Within PBE, HfZrO4 (Pc) (+0.5% biaxial strain in the (100) plane) is found to have a d_max from Zr to its first coordination shell of 2.310 Å and a strain component in the direction normal to (100) of -0.318 %.